{"formula": "bare amorphous InGaZnO4", "case": "surface Ga atom (bonded to 3 O; 1.3 Å below the adsorbate-free surface's top heavy atom) beside reacted AlMe2Cl (split into CH3AlCl (on O) and CH3 (on O)), coverage 0.86 per nm²", "xc": "r2SCAN ΔSCF on r2SCAN+rVV10 geometries", "remark": "its lab check passed, but had no case like this; one small patch, and a learned potential made the glass; its calibration, in a metal, may not carry over; other products may be lower", "Ga 2p3/2 binding energy (referenced to the vacuum level of the adsorbate-free surface, calibrated to one measured line) [eV]": 1123.43}